Calculated properties

When interstitial N next to interstitial O in diamond cubic Si (space group Fd-3m) (charge 0, spin 1/2, about Cs symmetry, nucleus: Si with 4 Si at 2.37 to 2.43 Å, 3.3 Å from the atom with the most spin) is calculated with PBEsol on HSE06 geometries (remark: this charge is never the stable one; the isotropic part lacks core polarization), the isotropic ²⁹Si hyperfine coupling a is -51.8 MHz and the axial ²⁹Si hyperfine coupling b (A∥ = a + 2b) is 1.43 MHz.